Calculated properties

The (110) surface plane of Y5Te (#123) (slab thickness = 8.0 Å) was studied in hybrid DFT (HSE06), where its theoretical E_g equals 0.00 eV.

Ga5NP4 (#82) was studied in r2SCAN+D4, where its theoretical E_g equals 1.81 eV.

Within DFT (r2SCAN), the (010) surface plane of ordered Ga0.8Al0.2P0.6Sb0.4 (#8) (slab thickness = 4.0 Å) is found to have a theoretical E_g of 1.91 eV.

The (110) surface plane of GaAgSc2 (#123) (slab thickness = 4.7 Å) was studied in hybrid DFT (HSE06), where its theoretical E_g equals 0.00 eV.

A 2D sheet of SnPdS4 (#10) (number of layers: 1) was studied in HSE12s, where its theoretical E_g equals 1.72 eV.

Within DFT (PBEsol), Al3GaPAs2Sb (P1) is found to have a theoretical E_g of 0.93 eV.

ordered Sr0.5Ca1.5Si0.75Ge0.25 (#6) was studied in hybrid DFT (HSE06), where its theoretical E_g equals 0.83 eV.

The (100) surface plane of In3Ti4Hf2 (#12) (slab thickness = 13.8 Å) was studied in hybrid DFT (HSE06), where its theoretical E_g equals 0.00 eV.